Simulation summary

hexagonal cobalt monoboride (P63/mmc) / r²SCAN / density of states within about 0.2 eV of the Fermi level 0.184 states/eV per atom / mean Fermi velocity 5.468 10⁵ m/s
SrCaFeGeO6 (F-43m), on the lattice of SrCaFeSnO6 / HSE / density of states within about 0.2 eV of the Fermi level 0.194 states/eV per atom / spin polarisation near the Fermi level 42.12 % / largest spin moment on one atom 3.889 μB
trigonal Al5Ni4Cu (P3m1), at 2 gigapascals / AM05 / density of states within about 0.2 eV of the Fermi level 0.513 states/eV per atom
Mn4Ni5 (I4/mmm) / GGA-PBEsol (remark: not the ground state) / density of states within about 0.2 eV of the Fermi level 0.948 states/eV per atom / spin polarisation near the Fermi level 62.24 % / shear modulus (Hill average) 95.18 GPa / Young's modulus (Hill average) 245.7 GPa / elastic constant C11 355.2 GPa / elastic constant C12 79.64 GPa
rhombohedral As4Te3 (R-3m), +1.6% (0001) biaxial strain / HSE / density of states within about 0.2 eV of the Fermi level 0.060 states/eV per atom
tetragonal V2Si (I4/mmm) / WC / density of states within about 0.2 eV of the Fermi level 0.598 states/eV per atom / mean Fermi velocity 3.285 10⁵ m/s
tetragonal CuMo2Al3 (P4/mmm), constrained to the Ti3Mo2Cu lattice / r²SCAN-L / density of states within about 0.2 eV of the Fermi level 0.920 states/eV per atom
Y2ZrIr3 (P4/mmm), +2% biaxial strain in the (001) plane, other dimensions held / LDA (remark: doubtful) / density of states within about 0.2 eV of the Fermi level 0.607 states/eV per atom
tetragonal FePtCaGe2 (I-4m2), constrained to the CaCuFeGe2 lattice / GGA-PBEsol / density of states within about 0.2 eV of the Fermi level 0.464 states/eV per atom
tetragonal Al4CoGd2Si2 (I4/mmm), sheared by +4.5% between the [110] and [001] axes / GGA-PBEsol / density of states within about 0.2 eV of the Fermi level 0.375 states/eV per atom / spin polarisation near the Fermi level -27.10 % / largest spin moment on one atom 6.829 μB / energy relative to the unstrained cell 6.627 meV/atom / shear stress 2.653 GPa
hexagonal molybdenum mononitride (P63/mmc), sheared by +3% between the [0001] and [11-20] axes / GGA-PBEsol / density of states within about 0.2 eV of the Fermi level 0.387 states/eV per atom / energy relative to the unstrained cell 6.560 meV/atom / shear stress 7.138 GPa
rhombohedral CoGaF6 (R-3), at 2.5 gigapascals / GGA-PBEsol / density of states within about 0.2 eV of the Fermi level 0.740 states/eV per atom / spin polarisation near the Fermi level -100 % / largest spin moment on one atom 3.112 μB
cubic Ag3Hf (Pm-3m), constrained to the VAg3 lattice / WC / density of states within about 0.2 eV of the Fermi level 1.169 states/eV per atom / mean Fermi velocity 3.244 10⁵ m/s
rhombohedral Al3Pd4La (R-3m) / SCAN / density of states within about 0.2 eV of the Fermi level 0.417 states/eV per atom
CuNb (Pm-3m) / LDA / density of states within about 0.2 eV of the Fermi level 0.656 states/eV per atom / mean Fermi velocity 4.313 10⁵ m/s
L12 Pt3Co / GGA-PBEsol / density of states within about 0.2 eV of the Fermi level 1.369 states/eV per atom / mean Fermi velocity 3.365 10⁵ m/s / spin polarisation near the Fermi level -39.89 % / largest spin moment on one atom 1.903 μB [measured: ordered moment 1.64 μB (Cu3Au type, for Co, atomically ordered)]